Computed values

elemental silicon (Fd-3m), under uniaxial compression along [100], all other stress components relaxed by HSE06 on r2SCAN geometries (remark: on a coarse k-mesh that may miss the band edges) => band gap (at r2SCAN's highest stress) 0.00 eV